ωB97M-V/C-PCM//B3LYP-D4 gives aqueous-phase silicon–nitrogen bond scission by H3PO4 with H3O⁺ participation in silicon oxynitride modeled as the Si(OSiH3)(NH2)2-NHSiH3 cluster (3 further explicit waters, etchant at 1 mol/L, its parts already together, associative path) (remark: this method missed its lab check; probably overstates the barrier, as another protonated group would leave first; ωB97M-V's Si-N barriers are far below those from measured etch rates) an effective activation Gibbs energy at 25 °C (maximum rise above the lowest preceding minimum, reactants included) of 46.7 kJ/mol and a log10 of the Eyring rate constant per bond (s⁻¹) at 25 °C and 1 M preassociated etchant of 4.6.

PBE0-D3(BJ)/SMD//B3LYP-D4 gives H3PO4 attack on a MoO2(OH)-OMoO2OH cluster representing MoO3 with Mo–O bond rupture in aqueous medium (4 further explicit waters, etchant at 1 mol/L, a path on which the metal first binds the new group) (remark: this method missed its lab check; the metal has fewer neighbors than in many solids, so may react far more easily than its film; the metal may hold too few waters; ωB97M-V's barriers on metals are below measured ones; forms with a further bridge, which can be much lower, were left out) an effective activation Gibbs energy at 25 °C (maximum rise above the lowest preceding minimum, reactants included) of 39.5 kJ/mol and a log10 of the pseudo-first-order Eyring rate constant per bond in s⁻¹ at 25 °C and 1 mol/L etchant of 5.9.

r2SCAN-D4/SMD//B3LYP-D4 gives Si-N bond breaking by 2 HF (aqueous, Si3N4 cluster model Si(NHSiH3)(OH)2-NHSiH3) (3 further explicit waters, etchant at 1 mol/L, its parts already together, an alternative to the lowest path found, associative path) (remark: this method missed its lab check; ωB97M-V's Si-N barriers are far below those from measured etch rates) an effective activation Gibbs energy at 25 °C (maximum rise above the lowest preceding minimum, reactants included) of 44.5 kJ/mol.

PBE0-D3(BJ)/SMD//B3LYP-D4 gives the aqueous B(OH)2-OSi(OH)3 + H2O reaction (B-O cleavage, borosilicate glass cluster model) (no further explicit waters, etchant at 1 mol/L, direct path with no adduct) (remark: this method missed its lab check) an effective activation Gibbs energy at 25 °C (maximum rise above the lowest preceding minimum, reactants included) of 139.7 kJ/mol and a log10 of the pseudo-first-order Eyring rate constant per bond in s⁻¹ at 25 °C in pure water of -11.7.

LC-ωPBE-D3(BJ)/SMD//B3LYP-D4 predicts that the aqueous cleavage of the Si-Si bond of SiH(OSiH3)2-SiH3 (a cluster model of silicon's native oxide) by water (helped by NH3) (3 further explicit waters, etchant at 1 mol/L, an alternative to the lowest path found, associative path) (remark: this method missed its lab check) has an effective activation Gibbs energy at 25 °C (maximum rise above the lowest preceding minimum, reactants included) of 63.6 kJ/mol.

ωB97M-V/SMD//B3LYP-D4 predicts that NH3-assisted hydrolysis of the Ge–Ge bond in the germanium cluster model GeH(GeH3)(OH)-GeH3 in aqueous solution (3 further explicit waters, etchant at 1 mol/L, associative path) (remark: this method missed its lab check; ωB97M-V's barriers for Ge and SiGe are far above those from measured etch rates) has an effective activation Gibbs energy at 25 °C (maximum rise above the lowest preceding minimum, reactants included) of 116.0 kJ/mol, a log10 of the pseudo-first-order Eyring rate constant per bond in s⁻¹ at 25 °C and 1 mol/L etchant of -7.5 and a base-10 logarithm of the second-order rate constant per bond in L/(mol·s) from the Eyring equation at 25 °C and infinite dilution of -7.5.

DLPNO-CCSD(T)/CBS//B3LYP-D4 plus ωB97M-V/SMD solvation predicts that hydrolysis of the Si–O bond in the SiO2 cluster model Si(OSiH3)(OH)2-OSiH3 by H2O in aqueous solution (2 further explicit waters, in pure water, associative path) (remark: this method missed its lab check) has an effective activation Gibbs energy at 25 °C (maximum rise above the lowest preceding minimum, reactants included) of 102.6 kJ/mol and a log10 of the pseudo-first-order Eyring rate constant per bond in s⁻¹ at 25 °C in pure water of -5.2.

LC-ωPBE-D3(BJ)/SMD//B3LYP-D4 gives Ge–Ge bond rupture on OH⁻ attack in aqueous medium (germanium represented by the cluster GeH2(GeH3)–GeH3) (6 further explicit waters, etchant at 1 mol/L, direct path with no adduct) (remark: this method missed its lab check; ωB97M-V's barriers for Ge and SiGe are far above those from measured etch rates) an effective activation Gibbs energy at 25 °C (maximum rise above the lowest preceding minimum, reactants included) of 117.0 kJ/mol and a log10 of the pseudo-first-order Eyring rate constant per bond in s⁻¹ at 25 °C and 1 mol/L etchant of -7.7.

LC-ωPBE-D3(BJ)/SMD//B3LYP-D4 gives NH3-mediated hydrolytic cleavage of the silicon–hydrogen bond of Si(SiH3)2(OH)-H (a molecular model of silicon) in water (3 further explicit waters, etchant at 1 mol/L, an alternative to the lowest path found, associative path) (remark: this method missed its lab check) an effective activation Gibbs energy at 25 °C (maximum rise above the lowest preceding minimum, reactants included) of 74.1 kJ/mol.

ωB97M-V/C-PCM//B3LYP-D4 gives the aqueous oxidation of the Si-Si bond of SiF3-SiF3 (a cluster model of silicon) by HO2⁻ (3 further explicit waters, etchant at 1 mol/L, an alternative to the lowest path found, multistep oxidation) (remark: this method missed its lab check) an effective activation Gibbs energy at 25 °C (maximum rise above the lowest preceding minimum, reactants included) of 34.3 kJ/mol.

LC-ωPBE-D3(BJ)/SMD//B3LYP-D4 predicts that OH⁻-mediated Ti–O bond scission in the TiO2 model cluster Ti(OH)3-OTi(OH)3 in water (1 further explicit water, etchant at 1 mol/L, hydrolysis) (remark: this method missed its lab check; the metal has fewer neighbors than in many solids, so may react far more easily than its film; the metal may hold too few waters; with so few waters the barrier may be far off; ωB97M-V's barriers on metals are below measured ones; forms with a further bridge, which can be much lower, were left out) has an effective activation Gibbs energy at 25 °C (maximum rise above the lowest preceding minimum, reactants included) of 30.1 kJ/mol and a log10 of the pseudo-first-order Eyring rate constant per bond in s⁻¹ at 25 °C and 1 mol/L etchant of 7.5.

DLPNO-CCSD(T)/CBS//B3LYP-D4 plus ωB97M-V/SMD solvation gives the aqueous oxidation of the Si-H bond of SiH(SiH3)2-H (a cluster model of silicon) by H2O2 with HF (3 further explicit waters, etchant at 1 mol/L, its parts already together, one-step oxidation) (remark: this method missed its lab check) an effective activation Gibbs energy at 25 °C (maximum rise above the lowest preceding minimum, reactants included) of 145.8 kJ/mol and a log10 of the Eyring rate constant per bond (s⁻¹) at 25 °C and 1 M preassociated etchant of -12.7.